Calculated properties

Within PBE+D3(BJ), hexagonal ordered W0.5Mo0.5S2 (space group P-6m2) is found to have a volume of 17.4 Å³/atom.

a tetragonal stannous fluoride(001) slab (12.4 Å film) was studied in PBEsol, where its electron affinity equals 2.23 eV.

The (101) surface of EuCo2Si2 (space group I4/mmm) (7.3 Å film) was studied in PBE, where its largest spin moment on one atom equals 6.490 μB.

Within SevenNet-0 (machine-learned potential), a tetragonal AgTe2Se(100) slab (space group I4/mmm) (8.8 Å film) is found to have a surface energy of 0.13 J/m2.